Calculated properties

Ba$_2$MnZn$_2$As$_2$O$_2$ (space group I4/mmm, No. 139) (spins alternating (101) planes) was studied in DFT (r2SCAN) (remark: doubtful: it includes the strain energy of another functional's geometry), where its ΔE vs. FM start equals 29.42 meV per Mn atom.
Mn$_2$Ga$_3$ (space group P-3m1, No. 164) (no spin) was studied in RPA@PBEsol (remark: doubtful: it includes the strain energy of another functional's geometry), where its ΔE vs. FM start equals 180.0 meV per Mn atom.
Within DFT (LDA), MnF$_3$ (space group Pm-3m, No. 221) (no spin) (remark: doubtful: it includes the strain energy of another functional's geometry) is found to have a ΔE vs. FM start of 1474 meV per Mn atom.
Mn$_2$Pt$_{10}$AsP (space group I4/mmm, No. 139) (no spin) was studied in DFT (LDA) (remark: doubtful: it includes the strain energy of another functional's geometry), where its ΔE vs. FM start equals 1376 meV per Mn atom.
Within hybrid DFT (HSE06), Li$_5$MnPt$_6$ (space group Immm, No. 71) (spins alternating (001) planes) (remark: doubtful: it includes the strain energy of another functional's geometry) is found to have a ΔE vs. FM start of 7.90 meV per Mn atom.
MnTcF$_6$ (space group Fm-3m, No. 225) (spins alternating (001) planes) was studied in WC (remark: doubtful: it includes the strain energy of another functional's geometry), where its ΔE vs. FM start equals 10.75 meV per Mn atom.